O3 on the (211) surface of iridium precovered with 9.1 oxygen atoms per nm², periodic surface cell of 1.09 square nanometres
functional: optB88-vdW//rev-vdW-DF2
remark: the same calculation in rev-vdW-DF2 missed its lab check on clean surfaces; the layer rearranges into a higher form than its reference, and a lower one may exist; an adsorbed state may be short-lived; it may split as it lands; a stray imaginary mode, so a lower structure may lie near; the layer has a lower arrangement that the search missed; the search may have missed a lower arrangement of the layer
adsorption energy difference from the bare surface (positive if weaker): 2.43 eV

tetragonal CuAl2 (copper dialuminide) (space group I4/mcm, No. 140), unsupported 4.8-nm-thick nanosheet with (110) faces, made, 45-atomic-layer slab with two Al-terminated surfaces, each cleaved 1.35 Å above the underlying Al layer
functional: RPBE on rescaled r2SCAN geometries
remark: this method missed its lab check on elements' work functions
work function: 4.33 eV

cubic ordered Mg0.25Zn0.75Se (space group P-43m, No. 215), sodium interstitial (Na_i), ordered alloy, under the most favorable growth conditions for the defect, Δμ_Na = -1.14 eV relative to the elemental phase
functional: r2SCAN with HSE06 band edges + a hydrogenic model with r2SCAN's band mass
remark: a lower state may be missing; not checked against measurements
defect formation energy ΔHD,q (q = 0, EF = EV): 2.09 eV

alpha-Al2O3 (space group R-3c), Ga on Al's site next to Ga on Al's site, charge +1, spin 1/2, about C1 symmetry, nucleus: O with 2 Al at 1.86 to 1.91 Å and 1 Ga at 2.15 Å, with the most spin
functional: HSE06
Np↑ − Np↓ in the atom's PAW sphere: 0.541 electrons

amorphous indium gallium zinc oxide with an atomic ratio of In:Ga:Zn = 2:2:1, O atom (neighbours Ga at 1.95 Å (which has 5 O), Ga at 2.01 Å (5 O), In at 2.18 Å (6 O), In at 2.42 Å (5 O)), defect-free, melt-quenched sample 5, broadened by 1 eV, energy scale aligned to the experimental peak of ZnO
functional: r2SCAN with half a core hole
remark: such values missed their lab check; a learned potential made the glass
photon energy at which the O K-edge absorption cross section first reaches 0.25 Mb: 532.01 eV
centroid energy of the O K-edge absorption spectrum between 528 and 548 eV: 538.77 eV
O K-edge XAS peak position (1st of 2 peaks): 533.9 eV
E_peak (O K-edge XAS, 2nd of 2 peaks): 540.3 eV

hexagonal La2O3 with a bare (0001) surface, surface O atom (bonded to 3 La, and to Si of the adsorbate; 0.7 Å above the adsorbate-free surface's top heavy atom; one of 2 alike) beside reacted Si2Cl6 (split into Cl4Si2 (on La and O) and 2 × Cl (on La)), surface concentration Γ = 0.83 nm⁻²
functional: HSE06 ΔSCF on r2SCAN+rVV10 geometries
remark: its lab check passed, but had no case like this; the substrate's O line converged slowly; other products may be lower; a little less sure, as it converged slowly
O 1s binding energy shift relative to the substrate peak: 2.29 eV

SiHCl3* → SiHCl2* + Cl* step on Si-terminated CoSi2(111) at an N,N'-diisopropylacetamidinate (iPr-amd) precoverage of 1.3 nm⁻², 1.49 nm² cell, iPr-amd: N,N'-diisopropylacetamidinate
functional: RPBE//rev-vdW-DF2
remark: the reactant is unbound in this method, so this means little
reaction barrier measured from the adsorbed reactant: 2.12 eV

fluorinated monoclinic HfO2(001), with 7.6 bridging F per nm², F atom (in F3Si; bonded to Si, and to Hf of the surface) of reacted SiF4 (split into F3Si (on Hf and O) and F (on Hf)), coverage 0.95 per nm²
functional: r2SCAN ΔSCF on r2SCAN+rVV10 geometries
remark: its lab check passed, but had no case like this; one of several forms of this termination; the surface is metastable, as it has a lower form; other products may be lower
F 1s core ionization energy (relative to the vacuum level of the surface with no adsorbate, calibrated using one experimental peak): 693.76 eV

rhombohedral lanthanum aluminium oxide, tungsten substitutional on lanthanum (W_La), under the most favourable growth conditions for the dopant, Δμ_W = 0 eV and Δμ_La = -4.83 eV relative to the elemental phases
functional: r2SCAN with HSE06 band edges
remark: not checked against measurements
defect formation energy at mid-gap: 3.29 eV

SiClF adsorbed on silicon-terminated ZrSi2(021) (lattice axes c < a < b)
functional: optB88-vdW//rev-vdW-DF2
remark: the same calculation in rev-vdW-DF2 missed its lab check
formation energy (gas-phase reference states: HF, SiH4, HCl, H2): -2.89 eV

the reaction H2* → 2 H* on Si-terminated IrSi(011) (axes b < a < c) precovered with 12.7 H per nm², 1.57 nm² cell
functional: harmonic transition-state theory on r2SCAN+rVV10//rev-vdW-DF2
remark: the same calculation in rev-vdW-DF2 missed its lab check on clean surfaces' barriers; DFT didn't follow the whole path
log10 of the forward rate constant in s⁻¹ at 200 °C: 10.0
log10 of the forward rate constant in s⁻¹ at 300 °C: 10.2
log10 of the forward rate constant in s⁻¹ at 400 °C: 10.3
300 °C reverse rate constant per site at unit coverages, log10(k/s⁻¹): 8.1
log10(reaction probability per collision from the gas) at 300 °C, site blocking by the layer ignored: -1.3

gaseous Cu(CH3N(CH3)CH2CH(CH2)O)(dmap), dmap: 1-dimethylamino-2-propoxide
functional: PW6B95-D3(BJ)//ωB97X-D3(BJ)
remark: a species has a lower, rearranged form
ΔE(singlet → triplet): 24.0 kJ mol⁻¹

SnF4(001), reaction SnI3* + F* + HI(g) → SnI4* + HF(g) at a top Sn atom (originally bonded to 6 F), 1.65 nm² cell
functional: r2SCAN+rVV10
remark: not checked against measurements; a state may be metastable
reaction energy for uptake of the ligand: -0.06 eV

hexagonal VN (vanadium(III) nitride) (space group P-6m2, No. 187), one F atom captured by the V monovacancy, F adjacent to 2 V and 4 N
functional: r2SCAN
remark: rough, from a coarse k-mesh
defect relaxation volume: 4.2 Å^3

gas-phase abstraction reaction between Cu(Me-amd) and OH producing Cu(CH3NC(CH3)NCH2) plus H2O, Me-amd: N,N'-dimethylacetamidinate
functional: collision theory for hard spheres 5 Å across
remark: not checked against measurements; no saddle was found, and the real rate may be far lower; the pair may be trapped as a complex
upper bound on log10(k∞/cm³ molecule⁻¹ s⁻¹) at 100 °C: -9.2
upper bound on log10(k∞/cm³ molecule⁻¹ s⁻¹) at 200 °C: -9.2
upper bound on log10(k∞/cm³ molecule⁻¹ s⁻¹) at 300 °C: -9.2
upper bound on log10(k∞/cm³ molecule⁻¹ s⁻¹) at 400 °C: -9.1

amorphous indium gallium zinc oxide with an atomic ratio of In:Ga:Zn = 3:2:1, O atom (bonded to 1 In, 1 Ga and 1 Zn; 3.15 Å from the defect) at an O vacancy with one H 2.9 Å away (charge -1; as H on metal; the missing O was bonded to 1 In, 1 Ga and 2 Zn; the metals nearest to the vacant site are Ga at 1.7 Å, In at 1.9 Å, Zn at 2.2 Å, Zn at 2.3 Å and In at 3.6 Å)
functional: r2SCAN
remark: not checked against measurements; a learned potential made the glass; it may ionize in a larger cell; metals trap two of the electrons, and in HSE06 such forms are almost never as stable as charge +1; without the cell's charged background, about 0.2 eV higher per unit of positive charge; with the core hole its sign may differ
O 1s BE shift (initial state only) vs. mean O BE of the defect-free film: -0.16 eV
initial-state contribution to the O 1s binding energy shift, referenced to the same atom with no defect present: 0.04 eV

cubic AuAl2 (gold dialuminide) (space group Fm-3m, No. 225), antimony substitutional on gold (Sb_Au)
functional: r2SCAN
Sb Bader charge: -2.18 e
magnetic moment on the Sb atom: 0 μB
defect relaxation volume: 12.4 Å^3
d_min(Sb-Al): 2.83 Å

amorphous In-Ga-Zn oxide (In:Ga:Zn = 4:2:3), In atom (with a share of the trapped electrons; neighbours O at 2.15, 2.17, 2.18, 2.22 and 2.38 Å; nearest metal In at 3.16 Å; 1.99 Å from the defect) at an O vacancy holding one H (charge -1; as H on metal; the missing O was bonded to 3 In and 1 Zn; nearest metals In at 2.0 Å, In at 2.0 Å, Zn at 2.3 Å, In at 2.7 Å and Zn at 3.2 Å)
functional: r2SCAN
remark: a learned potential made the glass; it may ionize in a larger cell; metals trap two of the electrons, and in HSE06 such forms are almost never as stable as charge +1
number of s electrons gained within the atom's sphere on introducing the defect: 0.06

gaseous IrCl(PF3), name: chloro(trifluorophosphine)iridium
functional: G0W0@ωB97X-D3(BJ)//ωB97X-D3(BJ)
remark: not checked against measurements
BE of occupied level 1 (levels counted from the highest, degeneracies grouped): 9.8 eV
BE of occupied level 2 (levels counted from the highest, degeneracies grouped): 10.0 eV
BE of occupied level 3 (levels counted from the highest, degeneracies grouped): 10.1 eV
BE of occupied level 4 (levels counted from the highest, degeneracies grouped): 10.9 eV
BE of occupied level 5 (levels counted from the highest, degeneracies grouped): 11.2 eV
BE of occupied level 6 (levels counted from the highest, degeneracies grouped): 11.9 eV

Si3N4(0001) (β phase) covered by NH2 at 6.0 per nm² and NH at 6.0 per nm², etch step (*N)2(*NH)Si(NH2) + HF(g) + H2O(g) → (*N)2(*NH)SiF + H2O(g) + NH3(g) (HF replacing NH2, with H2O as the proton's relay), in-plane supercell area: 1.50 nm2
functional: RPBE//r2SCAN+rVV10
remark: not checked against measurements
E_coads of both molecules before reaction (negative if bound): -0.67 eV
overall reaction energy, separated reactants to separated products: -1.14 eV
energy change from the separated reactants to the products as adsorbed, desorption not included: -1.39 eV
energy required to desorb both product molecules into the gas phase: 0.24 eV

interstitial Zn near the interface of amorphous SiO2 on amorphous InGaZnO4 (model 2), 0.7 Å into the amorphous SiO2 from interface 1, bonded to 4 O at charge +2, bonded to 4 O at charge 0
functional: r2SCAN
remark: one site in one model; one charge is only metastable; includes a wider rearrangement of the stack; the same calculation in HSE06 missed its lab check
ε(+2/+1) − E_VBM, a-InGaZnO4: 2.51 eV
ε(+2/0) − E_VBM, a-InGaZnO4: 1.85 eV

SiH2CH3 adsorbed on Si-terminated tetragonal MoSi2(112) precovered with 4.0 N(CH3)2 per nm², periodic surface cell of 1.24 square nanometres
functional: rev-vdW-DF2
remark: this method missed its lab check on clean surfaces
formation energy w.r.t. CH4(g) + SiH4(g) + H2(g): -0.04 eV
adsorption energy difference from the bare surface (positive if weaker): 0.58 eV

Si2H6* → SiH3SiH2* + H* on the Ni-terminated (100) surface of δ-Ni2Si (b < a < c setting) with 5.7 CO/nm² preadsorbed, periodic surface cell of 1.05 square nanometres
functional: harmonic transition-state theory on RPBE//rev-vdW-DF2
remark: an adsorbate has partly split; it may split as it lands
log10 of the forward rate constant in s⁻¹ at 200 °C: 12.0
log10 of the forward rate constant in s⁻¹ at 300 °C: 12.2
log10 of the forward rate constant in s⁻¹ at 400 °C: 12.4

gaseous CrO2(OEt)2, name: diethoxodioxochromium
functional: G0W0@ωB97X-D3(BJ)//ωB97X-D3(BJ)
remark: not checked against measurements
BE of occupied level 7 (levels counted from the highest, degeneracies grouped): 13.8 eV
BE of occupied level 8 (levels counted from the highest, degeneracies grouped): 14.0 eV
BE of occupied level 9 (levels counted from the highest, degeneracies grouped): 14.1 eV
BE of occupied level 10 (levels counted from the highest, degeneracies grouped): 14.4 eV
BE of occupied level 11 (levels counted from the highest, degeneracies grouped): 14.7 eV
BE of occupied level 12 (levels counted from the highest, degeneracies grouped): 15.0 eV

α-quartz silicon(IV) oxide, boron–magnesium defect pair (B_Si–Mg_Si), in the q = -1 charge state
functional: r2SCAN
q_Bader(O) for one atom 4.0 Å from the defect center: -1.61 e
q_Bader(Si) for one atom 4.1 Å from the defect center: 3.21 e
q_Bader(Si) for one atom 4.3 Å from the defect center: 3.23 e
q_Bader(Si) for one atom 4.4 Å from the defect center: 3.21 e
q_Bader(O) for one atom 4.5 Å from the defect center: -1.62 e
q_Bader(O) for one atom 5.0 Å from the defect center: -1.62 e

(111) surface of silicon with one F atop every top-layer Si atom, etch step (*Si)3Si• + PF5(g) → (*Si)3SiF + PF4(g) (the dangling bond taking F from PF5), in-plane supercell area: 1.15 nm2
functional: r2SCAN+rVV10
remark: this method missed its lab check on barriers; semilocal DFT tends to lower or remove radicals' barriers
activation energy from the adsorbed state: 0.82 eV
reverse reaction barrier with the products still adsorbed: 0.89 eV
highest overall barrier between any state and a later state, with the desorption step counted: 0.82 eV

cubic InP (indium monophosphide) (space group F-43m, No. 216), Cd_In at the In core of the 30° Shockley partial dislocation, Burgers vector 1/6⟨112⟩, line along ⟨110⟩, glide plane (111), core structure: glide set, with its core atoms paired along the line, one defect per 16.7 Å of line
functional: HSE06 on r2SCAN geometries
remark: not checked against measurements; includes the potential of a charged line, which depends on the cell
+1/-1 charge-state transition energy at the dislocation core, referenced to the bulk valence band edge: 1.26 eV

Si3H8* dissociation to SiH3SiH2* and SiH3* on Si-precovered, Si-terminated NbSi2(10-12) (13.7 added atoms/nm²), periodic surface cell of 1.53 square nanometres
functional: r2SCAN+rVV10//rev-vdW-DF2
remark: the same calculation in rev-vdW-DF2 missed its lab check on clean surfaces' barriers; the layer has a lower arrangement that the search missed; it binds differently on the clean surface; the clean surface's value is doubtful
transition-state energy relative to that on the clean surface, both referenced to the gas phase: 1.87 eV

interstitial O near the interface of Al2O3 on Ga-terminated GaAs(001), 2.4 Å into the GaAs from interface 2, the lower cation-terminated (001) face of GaAs against Al2O3, bonded to 1 As + 1 Ga at charge 0, bonded to 4 Ga at charge -2
functional: HSE06
remark: one site in one model; shallow levels aren't counted
stable charge state q for EF anywhere in the GaAs band gap: 0.00 e

alpha-gallium mononitride, sodium substitutional on gallium (Na_Ga), charge -2, C3v symmetry, local vibrational mode: the 3rd highest of 7, mostly of atoms other than the defect's Na, 2-fold degenerate
functional: r2SCAN
remark: may lie within the host's longitudinal optical band
ω_harm: 766 cm^-1

amorphous In-Ga oxide (In:Ga = 2:1), O atom (bonded to 3 In at 2.08 to 2.10 Å), defect-free, quenched sample 5
functional: r2SCAN with semicore states
remark: such values missed their lab check; a learned potential made the glass
C_Q(¹⁷O): 4.44 MHz

regular Si-O bond near the SiO2/4H-SiC(11-20) interface, 0.2 Å into the 4H-SiC from interface 1, total charge 0, reaction: Si-O + H2O → Si-OH + H-O
functional: r2SCAN+rVV10 + transition-state theory with a kT/h prefactor
remark: one path at one site in one model; may include a change elsewhere in the stack; the products have a lower arrangement; not checked against measurements
zero-point-corrected log10 of the reverse reaction rate in s⁻¹ at 125 °C: -5.3
zero-point-corrected log10 of the reverse reaction rate in s⁻¹ at 400 °C: 2.4